DFT results

H-decorated In vacancy near the interface of amorphous HfO2 on amorphous In3GaZn2O8 (3.2 Å into the a-In3GaZn2O8 from interface 1) was studied in TASK (remark: one site in one model; the glass itself may hold the carrier; the same calculation in HSE06 missed its lab check), where its trap energy E_T − E_V for the 0/-2 transition, with respect to the a-In3GaZn2O8 valence band equals 0.35 eV.

Within RPBE on r²SCAN geometries, a Cu substitutional on Al (Cu_Al) in Ta2AlC (P6_3/mmc) (remark: not checked against measurements) is found to have an E_sol(Cu), μ_Cu = E_bulk(Cu), μ_Al = E_bulk(Al) of 0.80 eV.

A N self-interstitial (N_i) in beta-Si3N4 (overall spin moment 1 μB when the defect charge is 0, 0 μB when it is -1, metastable arrangement when it is 0) was studied in r²SCAN + one-dimensional multiphonon theory with HSE06 coupling (remark: from an extrapolated curve; near or past the s-wave limit, so it only shows fast capture; such values missed their lab check badly, and real capture can be far faster), where its direct multiphonon hole capture cross-section at 300 K, charge state -1 equals 9.9e-14 cm².

the gas-phase dissociation GeMe3Cl⁻ (in loosely held pieces) → GeMe2Cl + CH3⁻ was studied in ωB97M-V//ωB97X-D3(BJ) (remark: not checked against measurements; the ion is at best metastable; a dipole-bound anion wouldn't show in this basis), where its energy of dissociation at 0 K equals 2.93 eV.

Al(acac)Cl adsorbed on Al/Sc-terminated Al3Sc(111) (acac: acetylacetonate) was studied in rev-vdW-DF2 (remark: some starts fell apart, so it may be short-lived), where its internal Al-Cl bond length of the adsorbate equals 2.19 Å.

a single O2 molecule in an interstitial position in amorphous 1:5 In-Zn oxide (charge -1, as a superoxide ion, with O bonded to Zn at 2.13 Å, In at 2.60 Å, and O bonded to Zn at 2.08 Å) was studied in DFT-r2SCAN (remark: a learned potential made the glass), where its bond distance R_O–O equals 1.332 Å, its wavenumber of the highest harmonic normal mode of the defect in a frozen host equals 1126 cm⁻¹ and its mean Bader charge on those oxygen atoms equals -0.42 e.

Cl at the Σ9 (111)/(-1-15)[1-10] asymmetric tilt grain boundary in fcc Cu (GB solute coverage = 1.0 atoms nm⁻²) was studied in DFT-r2SCAN (remark: this method missed its lab check; a lower structure may exist), where its minimum segregation energy over all sites, relative to the most stable bulk Cu site (negative if bound) equals -0.75 eV.

the wet-etch step in which HF and H3O⁺ in water jointly break the Sn-O bond of the SnO2 cluster model Sn(OH)2F-OSn(OH)3 (3 more waters included explicitly, 1 mol dm⁻³ etchant with its components already associated, metal first takes up the new ligand) was studied in B3LYP-D4/C-PCM (remark: this method missed its lab check; the metal has fewer neighbors than in many solids, so may react far more easily than its film; the metal may hold too few waters; ωB97M-V's barriers on metals are below measured ones; forms with a further bridge, which can be much lower, were left out), where its Gibbs free energy at 25 °C of the upper point relative to the lower point (points taken from the ωB97M-V barrier) equals 63.5 kJ mol⁻¹.